{"compound": "the reaction Ta(CH3O)N* → TaN* + CH3O* on N-terminated ε-TaN(10-11)", "method": "rev-vdW-DF2", "Ta-O distance in the transition state (breaking bond) [Å]": 2.83, "magnitude of the transition state's imaginary frequency (rigid slab) [cm-1]": 89, "net Bader charge on the adsorbate in the transition state [e]": -0.26, "zero-point correction to the forward barrier [eV]": -0.01}